Task: estimate the r2SCAN+rVV10 result for C13H9NO4 (space group P-1).
Answer: elastic constant (C45) 4.8 GPa, elastic constant (C46) -0.5 GPa and elastic constant (C56) -0.5 GPa